BaSr₂(BO₃)₂ in C2/m; r2SCAN; rigidity modulus: 27.8 GPa; Young's modulus (Y): 70.1 GPa; ν: 0.26; density ρ: 4.47 g cm⁻³; bulk modulus under hydrostatic loading: 39.8 GPa; A^U: 4.4
C₆H₄N₂O₇U in P2₁2₁2₁; r²SCAN+rVV10; n-type DOS effective mass: 36 m_0; effective density of states in the conduction band at 300 K: 5.4e+21 per cm³; energy distance from the lowest conduction band to the next: 0.00 eV; mh*: 11 m_0; mdh*: 12 m_0; effective valence band density of states (300 K): 1e+21 per cm³
Y₂Au₄Ga₃Al in P4̄m2; r2SCAN (remark: metallic, and in good metals electrons carry most of the heat); K/μ: 3.57; speed of longitudinal sound waves: 3.88 km s⁻¹; shear sound velocity: 1.75 km s⁻¹; vm: 1.98 km s⁻¹; θ_Debye: 219 K; minimum lattice thermal conductivity κ_min: 0.57 W/(m K)
ScAgAu₂ in Pmmn; r2SCAN; energy width ΔE of the hyperbolic window: 0.00 eV; mean imaginary part of the interband dielectric function from 800 to 2500 nm: 35
Sc₄Rh₂AuIn in R3̄m; r2SCAN; cell volume per atom: 18.7 A^3/atom
Sc₂Ti₂BiSb in I4mm, Mössbauer signal from 121Sb nuclei; r2SCAN; antimony isomer shift referenced to InSb: 2.18 mm/s; electric quadrupole interaction parameter eQV_zz for antimony: 0.25 mm/s; main component Vzz of the EFG tensor at Sb: -0.57 ×10²¹ V/m²; EFG asymmetry parameter η at the Sb site: 0.78
Na₆NiO₄ in Cc; HSE06; calculated smallest direct band-gap energy Eg,dir: 2.37 eV
HfMnRhPt in I4̄m2; r2SCAN; magnetic moment at the Mn site: 4.16 μB; magnetic moment at the Rh site: 0.33 μB; magnetic moment at the Pt site: 0.16 μB
Mg₂FeNi₅B₂ in P4/mbm; r2SCAN; total magnetic moment per atom: 0.41 μB/atom
Si₂H₂S₃ in P4̄2₁c; r²SCAN+rVV10; ab-plane effective electron mass: 0.91 m_0; me* along c: 1.1 m_0
C16H14BN6Tl in P21; r²SCAN+rVV10; carbon 2p occupation number per atom: 2.8; carbon 2p band centre (filled states only, valence band top at zero): -4.77 eV; nitrogen 2p occupation number per atom: 3.4; nitrogen 2p band centre (filled states only, valence band top at zero): -4.07 eV; hydrogen 1s occupation number per atom: 0.7; hydrogen 1s band centre (filled states only, valence band top at zero): -5.43 eV
Fr2MnBr4 in P21/m; HSE06; calculated bandgap energy: 4.66 eV